Computed values

HfO2 (space group C2/m), (100) surface, 18.9 Å film / PBE0@PBE / calculated bandgap energy: 5.93 eV; vs experimental value: bulk HfO2 (monoclinic, P21/c): band gap 5.8 eV
(001)-oriented Fe$_{4}$Co surface (space group C2/c, monoclinic), 4.4 Å thick film / DFT (PBEsol) (remark: doubtful) / density of states N(E) averaged over approximately E$_{F}$ ± 0.2 eV: 2.287 states/eV per atom
GeSiO4 (space group Cmmm), neutral Ge vacancy, 24-atom cell / DFT (r2SCAN) / M$_{tot}$ per cell: 3.977 μB / maximum spin magnetic moment on a single atom: 0.584 μB
SbNbS$_{4}$ (space group P$\bar{6}$m2, hexagonal), substitutional W on the Nb site (WNb), site fraction 1/4 / DFT (LDA) (remark: doubtful) / density of states N(E) averaged over approximately E$_{F}$ ± 0.4 eV: 0.498 states/eV per atom
HgSnCO (space group R3m), (11-20) surface, 10.9 Å film / r²SCANh / calculated direct band gap: 1.038 eV
Al2SbBi (space group Pm), neutral Sb vacancy (site 1 of 3), 24-atom cell, from the pure elements / DFT (PBEsol) / formation enthalpy: 3.10 eV
Hf$_{2}$N$_{2}$ClBr (space group R3m, rhombohedral), two-dimensional crystal, number of layers: 3 / HSE03 (remark: doubtful) / CBM depth below vacuum: 3.92 eV
beta-Ge$_{3}$N$_{4}$ (space group P6$_{3}$/m, hexagonal) / HSE06@PBE / calculated widest band gap in the vicinity of the Fermi level: 3.289 eV / calculated E$_{gap}$ (HOMO-LUMO): 3.289 eV
W$_{2}$SSe$_{3}$ (space group P$\bar{3}$m1, trigonal), neutral missing W atom (VW) (next to 6 Se), 36-atom supercell, referenced to the pure elements / MACE-MPA-0 (machine-learned potential) (remark: doubtful: it includes the strain energy of another functional's geometry) / formation enthalpy: 3.07 eV
Pb5S4Se (space group C2/m), neutral Se-on-S antisite (site 2 of 2), 30-atom cell / DFT (PBE) / calculated widest band gap in the vicinity of the Fermi level: 0.247 eV / calculated E$_{gap}$ (HOMO-LUMO): 0.247 eV
wurtzite ZnTe, substitutional As on the Te site (AsTe), site fraction 1/18 / DFT (PBEsol) / substitution energy: 1.09 eV
In4GaAs2Sb3 (space group Cm), Al substituting for In (site 3 of 4), 1 in 12 / r²SCAN+rVV10+SOC (remark: doubtful: it includes the strain energy of another functional's geometry) / substitution energy: -0.20 eV
(001)-oriented C11b NbSi$_{2}$ surface, 16.3 Å thick film / DFT (LDA) / density of states N(E) averaged over approximately E$_{F}$ ± 0.2 eV: 0.324 states/eV per atom
In$_{2}$GaAlAs$_{3}$P (space group Pmm2, orthorhombic) / PET-OMat-S (machine-learned potential) / cell volume per atom: 25.7 Å³ per atom
(001)-oriented rock salt LuN surface, 4.7 Å thick film / DFT (LDA) (remark: doubtful: it includes the strain energy of another functional's geometry) / surface energy: 1.45 J/m^2
HfTaC$_{2}$ (space group R$\bar{3}$m, rhombohedral), neutral missing Ta atom (VTa), 32-atom supercell, referenced to the pure elements / WC (remark: doubtful: it includes the strain energy of another functional's geometry) / formation enthalpy: 6.22 eV
Nb$_{3}$WSi$_{8}$ (space group Immm, orthorhombic), neutral missing Si atom (VSi) (site 1 of 3), 36-atom supercell, referenced to the pure elements / SevenNet-0 (machine-learned potential) / formation enthalpy: 1.34 eV
Hf3CN2 (space group P-3m1), neutral Hf vacancy (next to 3 C and 3 N), under +0.8% of biaxial strain in the (0001) plane ({111} on the underlying cubic axes), 24-atom cell, from the pure elements / DFT (PBEsol) (remark: doubtful: it includes the strain energy of another functional's geometry) / formation enthalpy: 5.08 eV
(001)-oriented PdSe$_{2}$ surface (space group Pa$\bar{3}$, cubic), 6.3 Å thick film / MACE-MPA-0 (machine-learned potential) / surface energy: 0.17 J/m^2
La$_{5}$YO$_{9}$ (space group R3, rhombohedral), substitutional P on the O site (PO) (site 2 of 5), site fraction 1/18 / DFT (PBE) / M$_{tot}$ per cell: 1 μB / maximum spin magnetic moment on a single atom: 0.289 μB
K3NaTe2O8 (space group P-3m1) / DFT (PBEsol) / cell volume per atom: 17.5 Å³ per atom
ZrTiSi$_{4}$ (space group F222, orthorhombic), neutral Ti-on-Zr antisite defect (TiZr), supercell size: 36 atoms / DFT (PBE) / mean outward NN displacement Δr around the defect: -0.059 Å / greatest distance moved by any host atom: 0.072 Å
AuInTe2 (space group P3m1), (11-20) surface, 4.6 Å film / DFT (PBE) / ionisation energy: 5.37 eV
NaCl-type LiH, substitutional Ni on the Li site (NiLi), x_Ni = 12.5% / DFT (PBE) (remark: doubtful: the moment doesn't fit the electron count, so bands are partly filled on this k-mesh) / M$_{tot}$ per cell: 0.632 μB / maximum spin magnetic moment on a single atom: 0.421 μB
(100)-oriented In$_{2}$AlAs$_{3}$ surface (space group I$\bar{4}$m2, tetragonal), 4.2 Å thick film / GLLB-SC / calculated direct band gap: 2.730 eV
Al2SbP (space group P-4m2) / DFT (r2SCAN) / hole effective mass (harmonic mean over directions): 0.259 m₀ / maximum phonon frequency at Γ (simulation cell): 388.0 1/cm / E$_{mix}$ (ref. AlSb and AlP, both F$\bar{4}$3m): 80.64 meV atom⁻¹
Hg$_{2}$PBr (space group R3m, rhombohedral), neutral Br-on-P antisite defect (BrP), supercell size: 28 atoms / DFT (PBE) / mean outward NN displacement Δr around the defect: 0.269 Å / greatest distance moved by any host atom: 0.711 Å
Mg$_{4}$ZnO$_{5}$ (space group C2/m, monoclinic) / r²SCAN+rVV10 / average electron effective mass: 0.35 m₀
V$_{3}$Co$_{2}$NiSi$_{3}$ (space group P3m1, trigonal), substitutional Pd on the Ni site (Pd$_\text{Ni}$), site fraction 1/4 / DFT (PBE) / density of states N(E) averaged over approximately E$_{F}$ ± 0.4 eV: 0.539 states/eV per atom / spin polarization around the Fermi energy: 15.15 % / M$_{tot}$ per cell: 3.499 μB / maximum spin magnetic moment on a single atom: 0.529 μB
ε-InSe, two-dimensional crystal, number of layers: 3 / PBE+D3(BJ) / ionisation energy: 5.48 eV
VNbCN (space group P3m1, trigonal), substitutional Pb on the Nb site (Pb$_\text{Nb}$), x_Pb = 25% / TPSS / density of states N(E) averaged over approximately E$_{F}$ ± 0.4 eV: 0.507 states/eV per atom
CaMg$_{9}$Fe$_{2}$ (space group P6/mmm, hexagonal) / DFT (LDA) / net magnetization: 0.40 Bohr magnetons per atom